First-principles data

zirconium dioxide (space group P4₂/nmc, tetragonal), (101) surface plane, tetragonal structure, 17.8 Å slab, cut between atomic planes 1.17 Å apart, with O outermost on both sides, reconstructed in a cell of 3.60 × 12.70 Å by DFT (r2SCAN) (remark: may be a surface state) → ionization energy from the highest occupied level 7.26 eV